First-principles data

Q: What does HSEsol give for CaSeO4 [I41/a]?
A: The theoretical VBM–CBM gap is 5.52 eV.

Task: estimate the r²SCAN result for CoNbGe [Pnma, no. 62].
Answer: theoretical VBM–CBM gap 0.00 eV

Task: estimate the r²SCAN result for SnPbTe2 [P4/mmm] (3 + 3 superlattice).
Answer: theoretical VBM–CBM gap 0.44 eV

Q: What does r²SCAN give for Ti2Pt [I4/mmm]?
A: The theoretical VBM–CBM gap is 0.00 eV.

Q: What does HSE06 give for Mo3Cr3Ge2 [R32, no. 155] (1/1 superlattice)?
A: The theoretical VBM–CBM gap is 0.00 eV.

Q: What does AM05 give for VZn2Se4 [I-4, no. 82]?
A: The theoretical VBM–CBM gap is 0.00 eV.

Task: estimate the LDA result for ZnSiPSb [Cc, no. 9] (remark: doubtful: the result may owe much to the strain of another method's geometry).
Answer: theoretical VBM–CBM gap 0.81 eV

Q: What does vdW-DF-C09 give for LaCuHgAu [C2/m] (2 + 2 superlattice)?
A: The theoretical VBM–CBM gap is 0.00 eV.

Q: What does r2SCAN+rVV10 give for TaLuS4 [P2/m, no. 10]?
A: The theoretical VBM–CBM gap is 0.43 eV.

Task: estimate the r²SCAN result for CuAl2Ru2 [P4/m] (1 + 1 superlattice).
Answer: theoretical VBM–CBM gap 0.00 eV

Q: What does r²SCAN give for CdZnLa2Si2 [Pc, no. 7] (2/2 superlattice)?
A: The theoretical VBM–CBM gap is 0.00 eV.

Task: estimate the PBEsol result for ordered ZnS0.5Te0.5 [I-42d, no. 122].
Answer: theoretical VBM–CBM gap 1.45 eV
As measured, ZnS0.5Te0.5 (alloy) has a band gap of 2.36 eV.